First-principles data

HSE06 run on O vacancy near the amorphous Al₂O₃/amorphous InGaZn₄O₇ interface, 2.1 Å deep in the a-Al₂O₃ layer measured from interface 2, bonded to 3 Al (remark: one site in one model; a metastable level; not converged with the cell's size; this method missed its lab check) finished: transition level above valence band of amorphous InGaZn4O7 (+1/0) = 2.15 eV, transition level below conduction band of amorphous InGaZn4O7 (+1/0) = 0.32 eV, transition level above valence band of amorphous Al2O3 (+1/0) = 2.13 eV, transition level below conduction band of amorphous Al2O3 (+1/0) = 3.31 eV
HSE06 run on O vacancy near the amorphous HfO₂/amorphous InGaZn₄O₇ interface, at a depth of 1.8 Å in amorphous InGaZn₄O₇ from interface 1 (remark: one site in one model; one charge is only metastable; the glass itself may hold the carrier; a lower structure may be missing; this method missed its lab check) finished: transition level above valence band of amorphous InGaZn4O7 (+2/0) = 3.05 eV